{"formula": "VNbO₄", "sg": "P2₁, monoclinic", "xc": "DFT-LDA", "density of electronic states g(E) within roughly 0.4 eV on either side of the Fermi level [states/eV per atom]": 0.505, "spin polarisation in the vicinity of the Fermi level [%]": 74.85, "largest on-site spin moment [μ_B]": 1.656}
{"formula": "Cu2FeSnSe4", "sg": "I-42m", "case": "+1% biaxial strain in the (001) plane", "xc": "DFT (PBEsol)", "magnetic moment per atom [μB/atom]": 0.00}
{"formula": "ordered PbS₀.₅Se₀.₅", "sg": "P4/mmm, tetragonal", "case": "uniaxial [001] strain of +3%, laterally clamped", "xc": "BLYP", "lowest zone-centre optic mode frequency (negative when imaginary) [cm-1]": -84.84}
{"formula": "ordered Ta₀.₅Nb₀.₅Ga₃", "sg": "P4/mmm, tetragonal", "case": "+3% (001) biaxial strain, out-of-plane dimension fixed", "xc": "DFT (PBEsol)", "density of electronic states g(E) within roughly 0.2 eV on either side of the Fermi level [states/eV per atom]": 0.196, "energy relative to the unstrained structure [meV per atom]": 28.90, "direction-averaged in-plane stress σip (positive for tension) [GPa]": 9.307}